First-principles data

r²SCAN gives a (001) film of Y2O3 (about 13 Å thick) a computed bandgap energy of 2.89 eV. r²SCAN predicts that BaAuSn [P63/mmc] has a length of lattice vector a of 4.704 Å, a cell parameter along the c axis of 10.08 Å, a calculated density of 7.787 g cm⁻³, an average distance from each atom to its closest neighbor of 3.046 Å and a separation of the closest pair of atoms of 2.716 Å. HSE06 predicts that neutral antisite Si on the Ge sublattice (site 4 of 7) in Ge7Si4C [Cm] (36-atom cell, from the pure elements) (remark: doubtful: it includes the strain energy of another functional's geometry) has a defect formation enthalpy ΔHf of -0.31 eV. r²SCAN+rVV10 predicts that a (0 0 1) slab of cesium sodium magnesium oxide CsNaMgO2 [C2/c] (9.7 Å film) (remark: doubtful: it includes the strain energy of another functional's geometry) has a surface energy per unit area of 0.87 J/m². r²SCAN gives the (311) surface of Pt3Al [Pm-3m] (5.8 Å film) (remark: doubtful: the cells may differ in a second way, such as a distortion that only some of them made, so their differences needn't come from the stated change) a workfunction of 5.14 eV. HSEsol+SOC predicts that a (100) film of CaAu2GaAl (about 8 Å thick, with In for the outermost Al) has a workfunction of 4.05 eV. r²SCAN+D4 predicts that a (0 1 0) slab of Hg2Zn3Se4Te [R3m] (4.2 Å film) has an IP of 5.76 eV. LDA predicts that Ti3Ni [Cmcm] has a DOS within ~0.2 eV of EF of 1.098 states/eV per atom.